{"formula": "the gas-phase dissociative ionization e⁻ + MnCl(CO)2 → MnCl(CO) + CO⁺ + 2 e⁻", "xc": "PBE0-D3(BJ)//ωB97X-D3(BJ)", "remark": "not checked against measurements", "thermochemical threshold energy at 0 K [eV]": 14.70}
{"formula": "a-GaZnO (Ga:Zn = 5:1)", "case": "Zn atom (bonded to 4 O and 1 H; to 4 O without the defect; 2.15 Å from the defect) at an O vacancy holding one H (charge -1; as H on metal; the missing O was bonded to 2 Ga and 2 Zn; nearest metals Ga at 1.4 Å, Ga at 1.7 Å, Ga at 2.1 Å, Ga at 3.0 Å and Ga at 3.6 Å)", "xc": "r²SCAN", "remark": "not checked against measurements; a learned potential made the glass; metals trap two of the electrons, and in HSE06 such forms are almost never as stable as charge +1; without the cell's charged background, about 0.2 eV higher per unit of positive charge; with the core hole its sign may differ", "initial-state Zn 1s binding-energy shift (relative to its element's mean in the defect-free film) [eV]": -0.61, "initial-state Zn 1s binding-energy shift (relative to the same atom without the defect) [eV]": -0.31}
{"formula": "(10-10) face of AlN with one F adsorbed on each topmost Al site and one H on each topmost N site", "case": "etch step *AlF + *N + HF(g) + H2O(g) → *AlF-F + *N-H + H2O(g) (HF splitting its H-F bond over AlF and N, with H2O as the proton's relay), A_cell = 0.93 nm²", "xc": "rev-vdW-DF2//r2SCAN+rVV10", "remark": "not checked against measurements", "activation barrier (from the adsorbed state) [eV]": 2.30, "transition-state energy (relative to the separated reactants) [eV]": 1.19, "reverse barrier (from the adsorbed products) [eV]": 0.26}
{"formula": "all-amorphous HfO2-on-Al2O3 stack", "case": "O atom (bonded to 3 Hf at 1.97 to 2.17 Å; 2.1 Å from the defect's centre; 2.2 Å into the amorphous HfO2 from the interface) at an O vacancy (charge 0; 4.1 Å into the amorphous HfO2 from the interface) in a stack", "xc": "HSE06 ΔSCF", "remark": "atoms' shifts narrowly missed their lab check; one small model of the interface", "core-level O 1s binding-energy shift (relative to the mean line inside the amorphous HfO2 without the defect) [eV]": 0.38}
{"formula": "reaction [Ga(H2O)6]³⁺ + I⁻ ⇌ [GaI(H2O)5]²⁺ + H2O in aqueous solution", "xc": "r2SCAN-D4/SMD//B3LYP-D4 with no outer waters", "remark": "the same calculation in ωB97M-V/SMD missed its lab check; the method's mean absolute error on like measurements is 8.8 log units", "log10 of the binding constant at 25 °C": 4.7}
{"formula": "gas-phase dissociative electron attachment e⁻ + ZrCl4(OMe2) → ZrCl3(OMe2)⁻ + Cl", "xc": "PBE0-D3(BJ)//ωB97X-D3(BJ)", "remark": "not checked against measurements; a ground state's spin is unsure", "thermochemical threshold energy at 0 K [eV]": 3.99}
{"formula": "Si(100)-(2×1) with one OH and one H on each dimer (OH all on the same side of the row) and adsorbed InCl3", "case": "0.85 intact molecules per nm²", "xc": "rev-vdW-DF2//r2SCAN+rVV10", "remark": "not checked against measurements; counts from the monomer, though the vapour can be largely dimers", "adsorption energy (negative if bound) [eV]": -1.31}
{"formula": "native oxide of molybdenum, modeled as amorphous MoO3 with 4.1 OH per nm²", "case": "tricarbonyl(trimethylenemethane)ruthenium adsorbed on a full inhibitor layer of 3-hexyne (bound by hexyne + H* → C6H11*; 2.7 per nm²), less one molecule per cell,, in-plane cell area 1.46 nm²", "xc": "rev-vdW-DF2//r2SCAN+rVV10", "remark": "not checked against measurements; one patch of a glass that a learned potential made", "molecular adsorption energy (negative if bound) [eV]": -0.71}
{"formula": "the aqueous cleavage of the Si-H bond of Si(OSiH3)3-H (a cluster model of silicon's native oxide) by HO2⁻ (keeping its O-O bond)", "case": "3 further explicit waters, etchant at 1 mol/L, associative path", "xc": "LC-ωPBE-D3(BJ)/SMD//B3LYP-D4", "remark": "this method missed its lab check; the change with temperature is unreliable", "log10 of the Eyring rate per bond in s⁻¹ (80 °C, 1 mol/L of etchant)": 3.6}
{"formula": "a-InZnO (In:Zn = 1:1)", "case": "O atom (bonded to 3 In and 1 Zn; 2.79 Å from the defect) at an O vacancy (charge 0; the missing O was bonded to 3 In and 1 Zn; nearest metals In at 2.0 Å, In at 2.4 Å, Zn at 2.6 Å, In at 2.8 Å and Zn at 3.4 Å)", "xc": "r²SCAN", "remark": "such values missed their lab check; a learned potential made the glass", "quadrupole coupling C_Q of ¹⁷O [MHz]": -2.89, "field-gradient asymmetry η": 0.25}
{"formula": "amorphous InGaZnO4 surface at a coverage of 6.9 OH per nm²", "case": "surface In atom (bonded to 4 O, and to 2 F of the adsorbate; 1.3 Å below the adsorbate-free surface's top heavy atom) beside intact adsorbed WF6, coverage = 0.86/nm2", "xc": "r2SCAN on r2SCAN+rVV10 geometries", "remark": "one small patch, and a learned potential made the glass; the surface is metastable, as it has a lower form; a bond of the surface opens", "Bader charge of In (ground state) [e]": 2.02, "Bader charge of In (with the core hole, counting its charge) [e]": 2.47}
{"formula": "zinc-blende InAs", "sg": "F-43m", "case": "Hf on In's site, charge +1, no free-carrier scattering, 1e20 defects/cm³", "xc": "r2SCAN + T-matrix and Boltzmann transport", "remark": "this method missed its lab check on dopants that give free carriers; the defect's scattering is probably a little low; the host's gap nearly or wholly closes in this functional", "mean phonon-defect scattering rate from the force-constant change alone (0.5 THz) [ns⁻¹]": 0.091, "mean phonon-defect scattering rate from the force-constant change alone (1 THz) [ns⁻¹]": 3.2, "mean phonon-defect scattering rate from the force-constant change alone (1.5 THz) [ns⁻¹]": 27, "mean phonon-defect scattering rate from the force-constant change alone (2 THz) [ns⁻¹]": 43}
{"formula": "reaction of adsorbed Cp with adsorbed atomic O to form adsorbed cyclo[CCHCHCHCH] and adsorbed OH on Rh(111)", "xc": "r2SCAN+rVV10//rev-vdW-DF2", "remark": "not checked against measurements; the slab's lower magnetic state isn't used", "reaction energy (each species adsorbed separately) [eV]": 0.95}
{"formula": "cubic yttrium oxide", "sg": "Ia-3", "case": "hydrogen–aluminum defect pair (H_i–Al_Y), charge +1, C1 symmetry, local vibrational mode: the 2nd highest of 6, a bend or wag of H across its bond to O", "xc": "RPBE at r2SCAN's lattice", "remark": "the structure may be metastable in r2SCAN", "harmonic wavenumber [cm-1]": 1029}
{"formula": "S adsorbed on clean Ni(100), coverage 12.5 nm⁻²", "case": "0.96 nm² slab cell", "xc": "r2SCAN+rVV10", "remark": "a rebuilt layer, which a real surface needn't reach; this coverage is unstable against its neighbours, or a lower structure was missed", "number of broken back bonds in the cell": 12}
{"formula": "amorphous In-Ga-Zn oxide (In:Ga:Zn = 1:2:1)", "case": "Zn atom (neighbours O at 1.92, 1.94, 2.05 and 2.23 Å; nearest metal Zn at 2.90 Å; 2.14 Å from the defect) at an O vacancy (charge +1; the missing O was bonded to 1 In, 1 Ga and 1 Zn; nearest metals Ga at 1.9 Å, In at 2.1 Å, Zn at 2.1 Å, Zn at 3.4 Å and Ga at 3.5 Å)", "xc": "r²SCAN", "remark": "a learned potential made the glass; this form is never the stable one in HSE06", "net s spin on the atom (in its PAW sphere) [electrons]": 0.006, "net p spin on the atom (in its PAW sphere) [electrons]": 0.007, "net d spin on the atom (in its PAW sphere) [electrons]": 0.005}
{"formula": "gas-phase reaction SiH(NMe2)3 + HF → SiF(NMe2)3 + H2", "xc": "ωB97M(2)//PBE0-D3(BJ)", "remark": "not checked against measurements; the barrier from the reactants' complex may be much higher", "activation enthalpy at 298 K (one step, from separated reactants) [kJ/mol]": 109.0}
{"formula": "In2O3 (amorphous)", "case": "O atom (bonded to 4 In; 3.28 Å from the defect) at an O vacancy holding two H (charge 0; as two H on metals; the missing O was bonded to 4 In; nearest metals In at 2.1 Å, In at 2.4 Å, In at 2.7 Å, In at 2.8 Å and In at 3.5 Å)", "xc": "r²SCAN", "remark": "not checked against measurements; a learned potential made the glass; includes a lasting rearrangement of the glass; with the core hole its sign may differ", "initial-state O 1s binding-energy shift (relative to its element's mean in the defect-free film) [eV]": 0.29, "initial-state O 1s binding-energy shift (relative to the same atom without the defect) [eV]": 0.19}
{"formula": "methylated a-SiO2 representing SiOCH, with surface densities of 2.8 nm⁻² for Si-CH3 and 1.4 nm⁻² for OH", "case": "reaction O-[C3H9Si]* + SiH2(NEt2)2 → O-SiH2(NEt2)* + [C3H9Si]NEt2 (SiH2(NEt2)2 = bis(diethylamino)silane) at a full inhibitor layer of (dimethylamino)trimethylsilane (bound by SiMe3(NMe2) + H* → SiC3H9* + C2H7N; 0.7 per nm²), 1.45 nm² surface unit cell, gas-phase pressure of 10 Pa", "xc": "transition-state theory on HSE06-D3(BJ)//r2SCAN+rVV10", "remark": "not checked against measurements; an unconfirmed saddle; one patch of a glass that a learned potential made; the slab may have a lower form; with estimated vibrations", "log10 of the net rate per site in s⁻¹, ignoring competing reactions (150 °C)": -18.2, "log10 of the net rate per site in s⁻¹, ignoring competing reactions (250 °C)": -15.4, "log10 of the net rate per site in s⁻¹, ignoring competing reactions (350 °C)": -13.4}
{"formula": "wurtzite beryllium oxide", "case": "nitrogen-for-oxygen substitution (NO), charge-neutral, 1 unpaired spin", "xc": "r²SCAN", "distance from N to Be (the 3 nearest Be) [Å]": 1.64, "stretching force constant between N and Be (the 3 nearest Be) [eV/Å²]": 8.9, "distance from N to Be (the 4th nearest Be) [Å]": 1.92, "stretching force constant between N and Be (the 4th nearest Be) [eV/Å²]": 0.4}
{"formula": "the gas-phase dissociation SeMe(SMe)⁻ → SeMe + SMe⁻", "xc": "ωB97M-V//ωB97X-D3(BJ)", "remark": "not checked against measurements", "dissociation energy at 0 K [eV]": 0.90}
{"formula": "polar orthorhombic (Pca21) Hf0.5Zr0.5O2 with Tb on 12.5% of the cation sites and compensating vacancies on 3.12% of the O sites", "case": "zero stress, one Hf14Zr14Tb4O62 special quasirandom structure (SQS)", "xc": "r2SCAN+rVV10", "volume per cation site [Å³]": 34.33, "mean polar displacement of the anions from their fluorite sites [Å]": 0.238}
{"formula": "post-reactive complex for Ir(CH2CHCH2)(CO)3 + SiH2Cl2 → IrCl(CO)3 + SiH2ClCH2CHCH2 (ligand exchange, gas phase)", "case": "multiplicity: singlet", "xc": "ωB97X-D3(BJ)", "Si-C distance (bond that the reaction forms) [Å]": 1.86, "Si-C Mayer bond order (bond that the reaction forms)": 1.08}
{"formula": "amorphous In-Ga-Zn oxide (In:Ga:Zn = 1:1:2)", "case": "O atom (bonded to 1 In and 2 Zn; 3.52 Å from the defect) at interstitial H (charge -1; as a hydroxyl; nearest metals Zn at 2.3 Å, Zn at 2.5 Å, Zn at 2.6 Å, In at 2.9 Å and Zn at 2.9 Å)", "xc": "r²SCAN", "remark": "not checked against measurements; a learned potential made the glass; it may ionize in a larger cell; metals trap two of the electrons, and in HSE06 such forms are almost never as stable as charge +1; includes a lasting rearrangement of the glass; without the cell's charged background, about 0.2 eV higher per unit of positive charge; with the core hole its sign may differ", "initial-state O 1s binding-energy shift (relative to its element's mean in the defect-free film) [eV]": -0.32, "initial-state O 1s binding-energy shift (relative to the same atom without the defect) [eV]": 0.32}
{"formula": "reaction Ta(CH3O)5(g) + 4 [Al(N(CH3)2)3]2(g) → Al3Ta(s) + 5 Al(N(CH3)2)2(CH3O)(g) + 14 CH3NCH2(g) + 7 H2(g)", "xc": "r2SCAN+rVV10//rev-vdW-DF2", "remark": "this method missed its lab check, putting depositions too far uphill", "electronic reaction energy [eV]": 29.44, "reaction free energy with each gas at 1 bar (200 °C) [eV]": 10.21, "reaction free energy with each gas at 1 bar (300 °C) [eV]": 6.78, "reaction free energy with each gas at 1 bar (400 °C) [eV]": 3.34}
{"formula": "(31-43) TB in h.c.p. Ru", "xc": "RPBE", "remark": "the same calculation in r2SCAN missed its lab check", "grain boundary energy [J/m²]": 1.880}
{"formula": "F substituting for O at the 180° domain wall on (010) in ferroelectric orthorhombic (Pca2_1) HfO2", "case": "Pbca-type wall (tetragonal X2⁻ mode changes sign, polar layers in register), net charge +1, defect at fractional position (0.25, 0.25, 0.25) of the nonpolar parent, O site with CN = 4, wall area 53 Å² per defect, wall migration by the shift-across path (O crosses the cation plane)", "xc": "PBEsol on r2SCAN+rVV10 geometries", "remark": "not checked against measurements; uncorrected for its images' field, which can attract the wall", "barrier for the wall to step through the defect (easier direction) [eV]": 0.894, "barrier for the wall to step through the defect (harder direction) [eV]": 0.921, "highest overall climb for the wall to pass the defect (easier direction) [eV]": 0.935, "highest overall climb for the wall to pass the defect (harder direction) [eV]": 0.935}
{"formula": "the gas-phase reaction CH3CCCCH → CH2CCCCH + H", "xc": "ωB97M(2)//PBE0-D3(BJ)", "reaction enthalpy at 298 K [kJ/mol]": 376.1}
{"formula": "a-Al2O3 with a surface OH coverage of 7.2 per nm²", "case": "reaction SiMe2(nBu)(NMe2) → SiMe2(nBu)* + NMe2* (SiMe2(nBu)(NMe2) = butyl(dimethylamino)dimethylsilane), 2.22 nm² surface unit cell, gas-phase pressure of 10 Pa", "xc": "transition-state theory on rev-vdW-DF2//r2SCAN+rVV10", "remark": "this method missed its lab check on sticking probabilities; one patch of a glass that a learned potential made; the product can fall back, so it assumes a further step that takes 1 s; the slab has a lower form; with estimated vibrations", "log10 of the net rate per site in s⁻¹, ignoring competing reactions (150 °C)": -20.3, "log10 of the net rate per site in s⁻¹, ignoring competing reactions (250 °C)": -19.8, "log10 of the net rate per site in s⁻¹, ignoring competing reactions (350 °C)": -19.5, "log10 of the net rate per site in s⁻¹, ignoring competing reactions (450 °C)": -19.2}
{"formula": "vacuum-separated ZrO2 (101) slab containing 6 cation planes and constructed from the tetragonal structure (space group P42/nmc)", "case": "Miller indices referred to a 3.6 × 3.6 × 5.2 Å cell, clean surfaces, 2 La substituting for Zr and 1 O vacancy per 45 Å² cell, dopants in the central layers", "xc": "r2SCAN+rVV10", "remark": "not checked against measurements; the doped film is only metastable", "mean effective coordination number of La": 7.8, "mean bond length of La [Å]": 2.438, "mean Bader charge of La [e]": 2.14, "shortest distance from La to La [Å]": 3.59, "shortest distance from La to O vacancy [Å]": 4.03, "mean change in the bond vectors far from the dopants [Å]": 0.14}
{"formula": "cubic iridium (Ir)", "sg": "Fm-3m", "case": "free-standing 0.77 nm thick (100) film, thickness: 4 atomic layers, adsorbate: Cl (ordered, top side only), coverage: 6.7 atoms/nm²", "xc": "r²SCAN", "relaxed interlayer spacing (layers 1 and 2 from the top) [Å]": 1.868, "relaxed interlayer spacing (layers 2 and 3 from the top) [Å]": 1.956, "relaxed interlayer spacing (layers 3 and 4 from the top) [Å]": 1.825}
{"formula": "unsupported slab model of β-Ga2O3(001) built from 6 cation layers of the C2/m crystal", "case": "2×1 slab with NH3 adsorbed on both sides, 2 per 37 Å² on each, indexed to a 12.2 × 3.0 × 5.8 Å cell", "xc": "r2SCAN+rVV10", "remark": "not checked against measurements; sensitive to the arrangement of H", "mean bond length of NH2 bound to 1 cation (at the face with the lower vacuum level) [Å]": 1.89, "mean Bader charge of NH2 bound to 1 cation (at the face with the lower vacuum level) [e]": -0.54, "mean bond length of O bound to 3 cations (at the face with the lower vacuum level) [Å]": 1.87, "mean Bader charge of O bound to 3 cations (at the face with the lower vacuum level) [e]": -1.29, "mean bond length of O bound to 4 cations (at the face with the lower vacuum level) [Å]": 2.01, "mean Bader charge of O bound to 4 cations (at the face with the lower vacuum level) [e]": -1.32}